DFT results

According to transition-state theory on HSE06-D3(BJ)//r2SCAN+rVV10, the reaction O-H* + Si(NCO)4 → O-Si(NCO)3* + HNCO at a full inhibitor layer of (dimethylamino)trimethylsilane (bound by SiMe3(NMe2) + H* → SiC3H9* + C2H7N; 0.7 per nm²) on methylated amorphous SiO2 (a model of SiOCH), with 2.8 Si-CH3 and 1.4 OH per nm² (1.45 nm² cell, gas at 10 Pa) (remark: not checked against measurements; one patch of a glass that a learned potential made; the slab may have a lower form; with estimated vibrations) has a log10 of the net rate per site in s⁻¹ at 150 °C, for this reaction in the absence of competing ones of -15.2, a log10 of the net rate per site in s⁻¹ at 250 °C, for this reaction in the absence of competing ones of -12.8 and a log10 of the net rate per site in s⁻¹ at 350 °C, for this reaction in the absence of competing ones of -11.2.

At the r2SCAN+rVV10 level, MoCl5 adsorbed on a full inhibitor layer of acetone (bound by acetone → C3H5O* + ½ H2; 3.4 per nm²) on bare TiN(100) (1.78 nm² cell) (remark: not checked against measurements) shows an E_ads of the molecule (negative = bound) of -2.95 eV.